According to r²SCAN, a dilute Cu solute in Ru3Rh (Pmmn) has a dissolution energy of copper of 0.53 eV, a copper solution energy E_sol at saturation of 0.53 eV, a Cu solute misfit volume ΔV of -1.5 Å^3 and an enthalpy of solution at saturation relative to that from the pure element of 0.00 eV.